Crystal	Symmetry	System	Theory	Remark	Result
Nb(110) with a terrace Cl density of 0.8 per nm²	-	etch step *NbCl3 + *Cl → NbCl4(g) (the Nb is an adatom, and takes Cl from the terrace), 1.23 nm^2 surface supercell	r²SCAN+rVV10	not checked against measurements; a higher saddle may lie on the way; the open-shell product is less sure	overall energy barrier, desorption included (largest energy rise from any state to any later state) 6.36 eV
gas-phase reaction WCl5(NCMe) → WCl5 + MeCN	-	NCMe: acetonitrile	a collision-limit estimate on ωB97M(2)//PBE0-D3(BJ)	not checked against measurements; spin-orbit coupling is treated only roughly	log10 of an upper bound on the high-pressure rate constant in s⁻¹ at 200 °C 8.1; log10 of an upper bound on the high-pressure rate constant in s⁻¹ at 300 °C 9.6; log10 of an upper bound on the high-pressure rate constant in s⁻¹ at 400 °C 10.6
methylated amorphous SiO<sub>2</sub> with 2.8 Si-CH<sub>3</sub>/nm² and 1.4 OH/nm² (model of SiOCH)	-	butylphosphonic acid adsorbed, simulation cell cross-section 1.45 nm²	transition-state theory on r²SCAN+rVV10	not checked against measurements; one patch of a glass that a learned potential made; the slab may have a lower form	activation energy for molecular desorption from the Arrhenius equation at 250 °C 1.20 eV; log10 A (s⁻¹), molecular desorption, 250 °C 19.5; log10(k<sub>des</sub>/s⁻¹) for molecular desorption at 150 °C 5.1; log10(k<sub>des</sub>/s⁻¹) for molecular desorption at 250 °C 7.9; log10(k<sub>des</sub>/s⁻¹) for molecular desorption at 350 °C 9.7; log10(k<sub>des</sub>/s⁻¹) for molecular desorption at 450 °C 11.1
barium palladium arsenide BaPd<sub>2</sub>As<sub>2</sub>	I4/mmm	r2SCAN-relaxed structure	r²SCAN + spin-orbit coupling	-	product of bulk resistivity and electron mean free path for current along a, with constant mean free path 15.5 ×10⁻¹⁶ Ω m²; resistivity–mean free path product for transport along c, constant-λ approximation 51.9 ×10⁻¹⁶ Ω m²; resistivity times electron mean free path (same λ for all states, from the directional mean of the conductivity) 20.3 ×10⁻¹⁶ Ω m²
Mo(111) with adsorbed CHC(C)CH	-	-	optB88-vdW//rev-vdW-DF2	the same calculation in rev-vdW-DF2 missed its lab check	formation energy w.r.t. CH<sub>4</sub>(g) + H<sub>2</sub>(g) 3.60 eV
low-density a-InGaZnO<sub>4</sub> (ρ = 5.53 g/cm³)	-	In atom (with a share of the trapped electrons; neighbours O at 2.13, 2.19, 2.20 and 2.31 Å; nearest metal Zn at 2.52 Å; 3.7 Å from the defect) at an O vacancy holding one H (charge -1; as H on metal; the missing O was bonded to 1 In, 2 Ga and 1 Zn; nearest metals Ga at 1.8 Å, In at 2.5 Å, Ga at 2.5 Å, Zn at 2.7 Å and Zn at 2.9 Å)	r2SCAN meta-GGA	such values missed their lab check, which had only other elements; a learned potential made the glass; it may ionize in a larger cell; metals trap two of the electrons, and in HSE06 such forms are almost never as stable as charge +1; includes a lasting rearrangement of the glass	QCC C_Q for In-115 -295 MHz; η<sub>Q</sub> 0.18
gas-phase reaction SiI4 + H2O → SiI3(OH) + HI	-	-	ωB97M-V//PBE0-D3(BJ)	-	molar enthalpy of reaction, Δ_rH_m, at 298 K -26.9 kJ/mol; free energy change ΔG for the reaction at 298 K, 1 bar -34 kJ/mol; free energy change ΔG for the reaction at 500 K, 1 bar -41 kJ/mol; free energy change ΔG for the reaction at 700 K, 1 bar -48 kJ/mol
amorphous In-Ga-Zn oxide (In:Ga:Zn = 1:3:6)	-	O atom (bonded to 1 Ga and 2 Zn; 2.86 Å from the defect) at an O vacancy holding one H (charge +1; as H on metal; the missing O was bonded to 1 In and 2 Zn; nearest metals Zn at 1.9 Å, In at 2.1 Å, Zn at 2.4 Å, Zn at 3.0 Å and Zn at 3.0 Å)	r2SCAN meta-GGA	not checked against measurements; a learned potential made the glass; without the cell's charged background, about 0.2 eV higher per unit of positive charge; with the core hole its sign may differ	O 1s BE shift (initial state only) vs. mean O BE of the defect-free film -0.19 eV; ΔE<sub>B</sub>(O 1s, initial state) with respect to the same site in the defect-free cell 0.16 eV